Simulation summary

formula, case, theory, Bi-centred 6p character of the orbital holding the additional electron in the structurally relaxed anion [%], √⟨r²⟩ of the excess-electron orbital at the anion's equilibrium structure [angstrom]
gaseous Bi(OH), name: hydroxobismuth, ωB97M-V//ωB97X-D3(BJ), 96, 2.1